| Compound | System | Theory | Wiberg bond index of the W–O bond to the leaving group | IAO partial charge of the central W [e] | IAO-derived partial atomic charge on the O being displaced [e] |
|---|---|---|---|---|---|
| intermediate IM2 in the attack of H3PO4 on WO2(OH)-OWO2OH (a molecular model of WO3) leading to W–O cleavage in water | 4 further explicit waters, etchant at 1 mol/L, a path on which the metal first binds the new group; at this point: with the bond whole and a new group other than water on the metal | ωB97M-V/SMD//B3LYP-D4 | 0.91 | 2.04 | -0.79 |